compound	case	functional	remark	common logarithm of an upper bound on the high-pressure-limit reaction probability per collision at 100 °C	common logarithm of an upper bound on the high-pressure-limit reaction probability per collision at 200 °C	common logarithm of an upper bound on the high-pressure-limit reaction probability per collision at 300 °C	common logarithm of an upper bound on the high-pressure-limit reaction probability per collision at 400 °C
gas-phase protolysis Cu(P(CH3)3)(acac) + N2H4 → Cu(P(CH3)3)(NH2NH) + Hacac	Hacac: acetylacetone (enol), acac: acetylacetonate	collision-limit rate theory on ωB97M-V//ωB97X-D3(BJ)	this method missed its lab check on rates; no saddle was found, and the real rate may be far lower	-15.1	-11.6	-9.4	-7.8
HfH3I + AlH3 → HfH4 + AlH2I (gas-phase ligand exchange)	-	collision-limit rate theory on ωB97M-V//ωB97X-D3(BJ)	not checked against measurements; no saddle was found, and the real rate may be far lower; the pair may be trapped as a complex	-7.3	-5.8	-4.9	-4.2
the gas-phase protolysis CuI + CH3CH(CH3)OH → Cu(CH3CH(CH3)O) + HI	-	collision-limit rate theory on ωB97M-V//ωB97X-D3(BJ)	this method missed its lab check on rates; no saddle was found, and the real rate may be far lower; the pair may be trapped as a complex	-23.6	-18.8	-15.7	-13.5
gas-phase reaction of InCl3 with (CH3)2NNH2 to form In(CH3N(CH3)NH)Cl2 by proton transfer and HCl elimination	-	collision-limit rate theory on ωB97M-V//ωB97X-D3(BJ)	this method missed its lab check on rates; no saddle was found, and the real rate may be far lower; the pair may be trapped as a complex	-12.3	-9.9	-8.4	-7.3